We ran ωB97M-V/SMD//B3LYP-D4 with no outer waters on [VOF2(OH)(H2O)2](aq) (geometry: distorted octahedral, multiplicity: 1) and found that its ε_HOMO is -11.881 eV, its E(LUMO) (may correspond to a diffuse state) is -0.854 eV, its ΔE_solv (continuum model) is -108.7 kJ mol⁻¹ and its dipole moment is 10.64 D.

When [BaF(OH)(H2O)7](aq) (distorted tricapped trigonal prismatic, singlet) is calculated with ωB97M-V/SMD//B3LYP-D4 with no outer waters, the ε_HOMO is -9.826 eV, the E(LUMO) (may correspond to a diffuse state) is 0.335 eV, the ΔE_solv (continuum model) is -252.8 kJ mol⁻¹ and the dipole moment is 19.37 D.

We ran ωB97M-V/SMD//B3LYP-D4 with no outer waters on aqueous [Cu(C5H7NO4)(H2O)3] (square pyramidal, doublet, ligand bound by 1 amine N and 1 carboxyl O; ligand, in any protonation state: L-glutamate) and found that its ε_HOMO is -9.882 eV, its E(LUMO) (may correspond to a diffuse state) is -0.600 eV, its ΔE_solv (continuum model) is -177.3 kJ mol⁻¹ and its dipole moment is 11.80 D.

We ran ωB97M-V/SMD//B3LYP-D4 with no outer waters on [Bi(C6H5O7)(H2O)4](aq) (distorted capped trigonal prismatic, singlet, ligand bound by 1 alcohol O and 2 carboxyl O, protonated at carboxyl O; ligand, in any protonation state: citrate) and found that its ε_HOMO is -9.777 eV, its E(LUMO) (may correspond to a diffuse state) is 0.641 eV, its ΔE_solv (continuum model) is -296.2 kJ mol⁻¹ and its dipole moment is 23.73 D.